Computed values

| Formula | Space group | Case | Functional | N(E) within ~0.2 eV of EF [states/eV per atom] | Strain energy per atom [meV atom⁻¹] | Shear stress σs [GPa] |
|---|---|---|---|---|---|---|
| Ge₅Si₂C₃ | R3m, no. 160 | +3.6% shear strain between [0001] and [11-20] | PBE | 0.184 | 2.659 | 1.423 |